Computed values

A C atom (bonded to H and 2 C; C-C 1.37 to 1.44 Å) of intact adsorbed pyrrole on dried a-SiO2 with strained, exposed Si atoms and 1.4 free OH groups per nm² (surface coverage 0.69 nm⁻²) was studied in r2SCAN+rVV10 (remark: one small patch, and a learned potential made the glass; the surface is metastable, as it has a lower form), where its bond distance R(C–H) equals 1.08 angstrom and its z coordinate relative to the highest non-hydrogen atom of the slab without adsorbate equals 0.5 angstrom.